Computed values

## Fe5Pt4Pd intermetallic in P4/mmm, (110)-oriented surface, 3.8 Å thin film
GGA-PBEsol results
surface energy: 2.4 J/m2

## Cu2ZrSSeTe in C2/m
HSE results
calculated band gap: 0.9 eV

## Ag4Zn3 intermetallic in I4/mmm, (100)-oriented surface, 4.6 Å thin film
HSE results
work function: 4.0 eV

## Ru4Rh3Ni in P-6m2, (11-20) surface, 6.7 Å film
r²SCAN results
surface energy: 3.0 J/m2

## Ti4TaNbP2 in Amm2
GGA-PBEsol results
bulk modulus: 182 GPa

## Y2PtGa8 intermetallic in P4/mmm, neutral Ga-site vacancy (VGa) (site 2 of 3), 33-atom host supercell
HSE results
density of states within about 0.4 eV of the Fermi level: 0.293 states/eV per atom

## MgZnSe2 in Pmn21
HSE results
volume: 25 Å³/atom

## NbVMo2 in Fm-3m, neutral Mo-on-Nb antisite, 32-atom cell
HSE results
density of states within about 0.4 eV of the Fermi level: 0.572 states/eV per atom

## Fe7Ga3 intermetallic in P-1
GGA-PBEsol results
lattice constant a: 3.636 Å
lattice constant b: 5.099 Å
lattice constant c: 6.755 Å

## Sr2Pd3InGe4 (strontium palladium indium germanide) in C222, Al on the Ge site (AlGe) (site 2 of 3), 1 in every 12 substituted
GGA-PBEsol results
density of states within about 0.4 eV of the Fermi level: 0.422 states/eV per atom

## In2Si2O7 in C2/m, Ga substituting for In, 1 in 8
HSE results
calculated widest gap near the Fermi level: 4.821 eV
calculated gap between filled and empty levels: 4.821 eV

## Ir2Co4Pt intermetallic in Imm2, (100)-oriented surface, 3.9 Å thin film
r²SCAN results
net magnetic moment: 1.5 μB/atom